Formula & Case & Functional & Remark & Core-level F 1s binding-energy shift (relative to F bonded to C in gaseous C4F6, F-C 1.31 Å) [eV] \\
\hline
hydroxylated monoclinic HfO2(001), with 7.6 bridging OH per nm² & F atom (in C4HF6; bonded to C; F-C 1.30 Å; one of 2 alike) of reacted hexafluorobutadiene (turned into C4HF6 (with H from the slab, on Hf and O)), coverage 0.95 per nm² & HSE06 ΔSCF on r2SCAN+rVV10 geometries & not checked against measurements; other products may be lower & -0.62 \\